DFT results

- MoIn2S2 in #156: r²SCAN+rVV10 difference between the maximum and minimum plasma frequencies 6.16 eV
- AlNiSi2 in #166: r²SCAN+rVV10 difference between the maximum and minimum plasma frequencies 4.91 eV
- In4Sr5N2 in #71: r²SCAN+rVV10 difference between the maximum and minimum plasma frequencies 4.64 eV
- LaCI in #12: r²SCAN+rVV10 difference between the maximum and minimum plasma frequencies 3.23 eV
- Al5Cu8Re2 in #139: r²SCAN+rVV10 difference between the maximum and minimum plasma frequencies 4.05 eV
- PtCu2Au7AlO2 in P3m1: r²SCAN+rVV10 difference between the maximum and minimum plasma frequencies 6.67 eV
- Na2CoTe2F in P-3m1: r²SCAN+rVV10 difference between the maximum and minimum plasma frequencies 1.31 eV
- GaNiSi2 in #156: r²SCAN+rVV10 difference between the maximum and minimum plasma frequencies 5.29 eV